## V3Co2Ni3Pt4 [I-4m2]
r2SCAN results
mass per unit volume: 13.28 g/cm^3
E_compound − E_competing phases: 38 meV/atom
cohesive energy (E_coh): 5.37 eV atom⁻¹
total density of states (TDOS) at E_F: 0.76 per eV per atom

## orthorhombic BiRhO3 [Pnma, No. 62]
r2SCAN results
mass per unit volume: 9.82 g/cm^3
E_compound − E_competing phases: 25 meV/atom
cohesive energy (E_coh): 4.32 eV atom⁻¹

## monoclinic Bi2AlI5 [P21/m, No. 11]
r²SCAN+D4 results
mass per unit volume: 5.15 g/cm^3
E_compound − E_competing phases: 37 meV/atom

## half-Heusler ZrPtSn
r²SCAN+rVV10 results
mass per unit volume: 10.47 g/cm^3
E_compound − E_competing phases: -252 meV/atom
cohesive energy (E_coh): 6.34 eV atom⁻¹